First-principles data

α-cristobalite SiO2(101) with 4.9 single silanols per nm², band of the Si-O stretch of OH bonded to Si (mixed with the motion of the slab's own bonds; bend of OH bonded to Si; the higher in wavenumber of 2 such; one mode per cell) at the reacting site after the step O-HfI3* + H → O-HfI2* + HI (earlier: HfI4 binds at O-H and loses I as HI), 1.6 nm² cell by rev-vdW-DF2 (remark: the product may have lower forms) → average length of the bonds undergoing the stretching vibration 1.633 Å
Si(100)-(2×1), with one H on each dimer atom, band of the Si-H stretch of SiH bonded to three Si (the lower in wavenumber of 2 such; 3 modes per cell) at the reacting site after the step Si-H* + Hf(MeCp)2Me(OMe) → Si-Hf(MeCp)2(OMe)* + CH4, 1.2 nm² cell by r²SCAN+rVV10 (remark: the product may have lower forms) → average length of the bonds undergoing the stretching vibration 1.496 Å, Cartesian interatomic force constant along the bond 15.7 eV/Å²
amorphous Si$_3$N$_4$ at surface coverages of 4.3 nm⁻² for NH$_2$ and 4.3 nm⁻² for NH, band of the symmetric N-H stretch of NH2 bonded to Si (2 modes per cell) at the reacting site before the step N-H* + HfCl4 → N-HfCl3* + HCl, 1.2 nm² cell by r²SCAN+rVV10 (remark: one small patch, and a learned potential made the glass) → average length of the bonds undergoing the stretching vibration 1.013 Å, Cartesian interatomic force constant along the bond 41.3 eV/Å²
amorphous InGaZnO$_4$ surface with 6.9 OH groups per nm², band of the O-H stretch of hydrogen-bonded OH bonded to Ga and In (one mode per cell) at the reacting site after the step O-H* + O-SiH2(NEt2)* → (O)2SiH2* + HNEt2 (earlier: SiH2(NEt2)2 binds at O-H and loses NEt2 as HNEt2), 1.2 nm² cell by PBEsol (remark: one small patch, and a learned potential made the glass; the product may have lower forms) → average length of the bonds undergoing the stretching vibration 1.006 Å